{"formula": "Ge", "case": "P diffusing interstitially, diamond-cubic, singly positive", "xc": "r2SCAN", "migration barrier (in all three dimensions) [eV]": 0.38}
{"formula": "Na3BP2", "sg": "P21/c", "case": "interstitial H", "xc": "r2SCAN with HSE06 band edges", "transition level above valence band (+1/-1) [eV]": 0.98, "transition level below conduction band (+1/-1) [eV]": 1.63}
{"formula": "CaAlSiO₄F(100) surface", "sg": "C2/c", "case": "O termination above O and CaAlSiF, from the bulk band edges", "xc": "r2SCAN", "ionization potential [eV]": 7.37}
{"formula": "BaSrSn₂Se₄", "sg": "P2/m", "case": "Se vacancy defect (VSe), site 2n at 0.26 0.5 0.26", "xc": "DD-RSH-CAM", "remark": "further charges may be stable; By its imaginary polar vibration the perfect crystal would distort at 0 K, and these numbers are for the undistorted form", "transition level above valence band (+2/0) [eV]": 1.17, "transition level below conduction band (+2/0) [eV]": 0.50}
{"formula": "ZrMn₄Al₈", "sg": "I4/mmm", "xc": "r2SCAN", "formation energy [eV per atom]": -0.34}
{"formula": "HfZrO₄", "sg": "Pc", "case": "Y–Ga complex (YHf–GaHf), an ordered alloy", "xc": "HSE06", "remark": "the host may rearrange around Ga_Hf–Y_Hf(0)", "binding energy (positive if they attract) (Ga_Hf(0) + Y_Hf(0) → Ga_Hf–Y_Hf(0)) [eV]": 0.60}
{"formula": "HfSnS4", "sg": "C2/m", "xc": "r2SCAN+rVV10", "exfoliation energy [meV/Å²]": 16.5, "exfoliation energy [meV/atom]": 64, "layer ionisation energy [eV]": 6.92}
{"formula": "K₂Mn₃S₄(001) surface", "sg": "P2/c", "case": "a half layer of K termination above Mn, from the bulk band edges", "xc": "r2SCAN", "ionization potential [eV]": 5.03}
{"formula": "ZrAl3-type MnPd₃(101) surface", "case": "Mn termination above Pd and Mn", "xc": "r2SCAN", "work function [eV]": 4.22}
{"formula": "HoHg3", "sg": "P63/mmc", "case": "(10-10) surface, ending in 2 Hg over HoHg", "xc": "r2SCAN", "tensile surface stress averaged over directions [N/m]": 1.3}
{"formula": "Be₅Te₃Se₂", "sg": "I4̄m2", "case": "Se vacancy defect (VSe)", "xc": "HSE06", "transition level above valence band (+2/+1) [eV]": 1.38, "transition level below conduction band (+2/+1) [eV]": 1.28, "transition level above valence band (+1/0) [eV]": 1.49, "transition level below conduction band (+1/0) [eV]": 1.16}
{"formula": "2H-MoS2", "sg": "P63/mmc", "case": "Cl on S's site next to P on S's site", "xc": "HSE06", "remark": "shallow levels aren't counted", "highest stable charge [e]": 0, "lowest stable charge [e]": -1}
{"formula": "cotunnite (PbCl₂)", "case": "(100) surface plane, Cl termination above Pb and Cl", "xc": "r2SCAN+rVV10", "surface energy [J/m²]": 0.41}
{"formula": "HgZn₃Se₄(110) surface", "sg": "Pmn2₁", "case": "HgSe termination above ZnSe, from the bulk band edges", "xc": "HSE06", "electron affinity [eV]": 4.34}
{"formula": "ZnSe", "case": "Cl migration by the interstitial mechanism, zinc-blende, charge -1", "xc": "RPA+ on HSE06's orbitals", "remark": "this method missed its lab check", "migration barrier (in all three dimensions) [eV]": 0.88}
{"formula": "Ti2AlC", "sg": "R-3m", "case": "neutral C vacancy, C-rich", "xc": "r2SCAN", "unrelaxed formation energy [eV]": 3.36, "change of net moment [μB]": 0.0}